Calculated properties

At the PBE0-D3(BJ)/SMD//B3LYP-D4 with no outer waters level, the aqueous conversion of [Ru(C4H4O5)(H2O)4]⁺ (octahedral, doublet, ligand bound by 1 alcohol O and 1 carboxyl O, protonated at carboxyl O) to [Ru(C4H5O5)(OH)(H2O)4]⁺ (octahedral, doublet, ligand bound by 1 carboxyl O, protonated at alcohol O and carboxyl O) (balanced by liquid water; ligand, in any protonation state: L-malate) (remark: not checked against measurements) shows a standard Gibbs free energy change at 25 °C of 26.6 kJ mol⁻¹. According to optB86b-vdW on r²SCAN geometries, Si migration by the vacancy mechanism in CuAl2 (space group I4/mcm) (on Al's site, paired with a vacancy of Al) (remark: not checked against measurements) has a vacancy–solute binding energy, positive for attraction of 0.10 eV.